First-principles data

Calculations on the H(i)^{0} defect in ordered Sn0.0625Ge0.875Si0.0625 (No. 160) (48-atom cell, from the pure elements) with r2SCAN yield a formation energy E_f of 1.6 eV.
With SevenNet-0 (machine-learned potential), we obtain for TaTiNb2Zn12 (I4/mmm) a formation enthalpy of -0.2 eV atom⁻¹.
Calculations on the (11-20) surface of Ga4NP2Sb (P3m1) (5.7 Å film) with HSE06 yield a computed smallest valence-to-conduction band gap at the same k-point of 1.346 eV.
With r2SCAN+rVV10, we obtain for the (1 1 0) Ti2La2O7 surface (No. 12) (11.6 Å film) an ionization energy of 6.3 eV.